Simulation summary

trigonal BaSi2, neutral Au interstitial (Au_i), supercell size: 27 atoms
functional: r2SCAN+SOC
density of states within about 0.4 eV of the Fermi energy: 0.267 states/eV per atom

monoclinic RuCo2Ni3Cu2 (C2/m)
functional: GGA-PBEsol
theoretical Eg: 0.00 eV

monoclinic Sr4GeTeI2 (P2/m), Sb substituting for Ge (SbGe), 1 in every 4 substituted
functional: MACE-MPA-0 (machine-learned potential)
energy of substitution: -1.00 eV

Bi5SbSe3Te6, neutral Se-on-Te antisite (SeTe) (site 4 of 6) in a sheet, supercell size: 30 atoms
functional: mTASK
remark: doubtful
valence band maximum below the vacuum level: 5.58 eV

Nb3MoAl4 (I4mm)
functional: TM
density of states within about 0.4 eV of the Fermi energy: 0.708 states/eV per atom
enthalpy of mixing ΔH_mix from the P4/nmm end members MoAl and NbAl: 6.761 meV per atom

hexagonal Zr5Sn3 (P6_3/mcm), Cd substituting for Sn (CdSn), 1 in every 12 substituted
functional: PET-MAD-S 1.6 (machine-learned potential)
energy of substitution: 1.75 eV

monoclinic In2MnNiO6 (P2_1/c)
functional: vdW-DF2
magnetization M: 0.50 μB per atom

TiAg4 (I4/m)
functional: EAM (force field)
average volume per atom: 17.3 A^3/atom